DFT results

Calculations on Hf₅Mo₄Fe [P4/mmm] with r2SCAN meta-GGA yield a calculated electronic band gap of 0.00 eV.
With DFT-LDA, we obtain for RhSn2 [Cmce] (+1% biaxial strain in the (010) plane) a calculated electronic band gap of 0.00 eV. Experimentally, unstrained RhSn2 (C16, I4/mcm) has a band gap of 0 eV (a metal, no gap).
With HSE06 hybrid DFT, we obtain for 2H-tungsten diselenide (applied [11̄00]–[112̄0] shear of +3.38%) a calculated electronic band gap of 1.48 eV. Experiment gives WSe2 (P63/mmc) a band gap of 1.2 eV (n-type).
With HSE12, we obtain for lanthanum aluminate [Imma] a calculated electronic band gap of 5.66 eV. In the lab, LaAlO3 (perovskite) shows a band gap of 5.6 eV (d-state bandgap).